intermetallic TaNb2Ni2Al7 (Cm), uniaxial strain ε = -1.5% along [010] by HSE06 hybrid DFT → calculated E_gap 0.00 eV
C2Mo3N2Ti5 (C2), +2.25% [100]/[010] shear strain by optB88-vdW → calculated E_gap 0.00 eV
Se5Sn4Te3Zn4 (Cmm2) by rev-vdW-DF2 → V/N 28.4 Å³/atom
LiCa2AgCl6 (lithium calcium silver chloride) (R3), under an applied pressure of 1 GPa by HSEsol → strong-absorption onset (α = 10 μm⁻¹) 6.426 eV, reflectivity R(λ = 589 nm) 7.546 %, 589 nm refractive index 1.758, extinction coefficient κ (λ = 589 nm) 0.000, 193 nm refractive index 2.312, extinction coefficient κ (λ = 193 nm) 0.141
CuSbTe3 (Cmc2_1) by MACE-MPA-0 (machine-learned potential) → Hill-averaged shear modulus GH 10.65 GPa, VRH Young's modulus 29.14 GPa, Poisson's ratio from the Hill-averaged bulk and shear moduli 0.368, vL (polycrystal) 2.936 km/s, isotropic aggregate VS 1.341 km/s, θD from the mean sound velocity 142.0 K
intermetallic HfTa2Fe3 (P4/mmm) by DFT-LDA → DOS within ~0.2 eV of EF 0.810 states/eV per atom, spin polarisation of the electronic states near the Fermi level 60.38 %, Hill-averaged shear modulus GH 71.96 GPa, VRH Young's modulus 195.9 GPa, second-order elastic constant C11 353.1 GPa, second-order elastic constant C12 181.9 GPa
Mg2VO3 (Immm) by PBEsol+DMFT → maximum dynamically screened moment of a d shell in the paramagnetic state 2.905 μB, max. instantaneous d moment 2.982 μB
NbMoTe4 (niobium molybdenum telluride), two-dimensional crystal by optB88-vdW → DOS within ~0.2 eV of EF 0.503 states/eV per atom